monoclinic La₂AgP₂O (C2/m) by PBEsol → bulk modulus B0 88 GPa
tetragonal ScIr₂In (P4/mmm) by LDA → V/N 15.9 Å³ per atom